Computed values

According to r2SCAN+rVV10 shifted to the HSE06 gap, Gd2PbAt2 (P-3m1) has a long-wavelength refractive index of 3.59, an electronic contribution to the dielectric constant of 12.9, a refractive index at a wavelength of 589 nm of 2.38, a zero-frequency electronic birefringence Δn(0) of 0.827, a Δn(589 nm) of 1.400 and an E_onset (direct absorption, α = 1/μm) of 0.83 eV.